DFT results

compound; method; remark; reaction energy (electronic) [eV]; ΔG_rxn (200 °C, each gas at 1 bar) [eV]; ΔG_rxn (300 °C, each gas at 1 bar) [eV]; ΔG_rxn (400 °C, each gas at 1 bar) [eV]
reaction NiCp2(g) + CH3CH(CH3)OH(g) → Ni(s) + 2 CpH(g) + CH3C(CH3)O(g); r2SCAN+rVV10//rev-vdW-DF2; this method missed its lab check, putting depositions too far uphill; 0.32; -0.61; -0.78; -0.94
reaction 1/2 [CoCl2]2(g) + Si2Cl6(g) → Co(s) + 2 SiCl4(g); RPBE//rev-vdW-DF2; this method missed its lab check, putting depositions too far uphill; -1.89; -1.95; -1.95; -1.96
reaction MoO2Br2(g) + 3 SiHCl3(g) + 5 H2(g) → MoSi2(s) + SiBr2(g) + 9 HCl(g) + 2 H2O(g); r2SCAN+rVV10//rev-vdW-DF2; this method missed its lab check, putting depositions too far uphill; 6.29; 4.40; 3.94; 3.50